We ran DFT-HSE06 on a C atom (bonded to 3 Si at 1.84 to 1.85 Å; 0.0 Å from the defect's centre; 1.4 Å into the 4H-SiC from the interface) at a C dangling bond (backed by three Si) (charge 0; spin moment 1 μB; 1.4 Å into the 4H-SiC from the interface) in a stack of SiO$_2$ on (1$\bar{1}$00)-oriented SiC (4H polytype) (remark: one small model of the interface) and found that its q_C (IAO, ground state) is -0.83 e.